{"compound": "tetragonal Pt4Cu3Ge", "space_group": "I4/mmm", "method": "PBEsol, harmonic", "lowest non-acoustic phonon frequency at Γ using the PBEsol functional (negative values denote imaginary modes) [cm-1]": 78, "highest zone-centre vibrational frequency in PBEsol neglecting LO–TO splitting [cm-1]": 227, "lowest phonon frequency at cell-doubling q-points (PBEsol, negative if imaginary) [cm-1]": -23, "PBEsol minimum phonon frequency ω_min (negative if imaginary, otherwise set to 0) [cm-1]": -23, "PBEsol highest phonon frequency ω_max [cm-1]": 237}
{"compound": "HfNb3C4", "space_group": "Pm-3m", "method": "PBEsol, harmonic", "lowest non-acoustic phonon frequency at Γ using the PBEsol functional (negative values denote imaginary modes) [cm-1]": 183, "highest zone-centre vibrational frequency in PBEsol neglecting LO–TO splitting [cm-1]": 643, "lowest phonon frequency at cell-doubling q-points (PBEsol, negative if imaginary) [cm-1]": 79, "PBEsol minimum phonon frequency ω_min (negative if imaginary, otherwise set to 0) [cm-1]": 0, "PBEsol highest phonon frequency ω_max [cm-1]": 725, "centroid of the PBEsol phonon density of states [cm-1]": 382}
{"compound": "Ba2InSbO6", "space_group": "Fm-3m", "method": "PBEsol, harmonic", "lowest non-acoustic phonon frequency at Γ using the PBEsol functional (negative values denote imaginary modes) [cm-1]": -65, "highest zone-centre vibrational frequency in PBEsol neglecting LO–TO splitting [cm-1]": 737, "lowest phonon frequency at cell-doubling q-points (PBEsol, negative if imaginary) [cm-1]": 54, "PBEsol minimum phonon frequency ω_min (negative if imaginary, otherwise set to 0) [cm-1]": -65, "PBEsol highest phonon frequency ω_max [cm-1]": 737, "octahedral tilt mode frequency (PBEsol, negative if imaginary) [cm-1]": -65}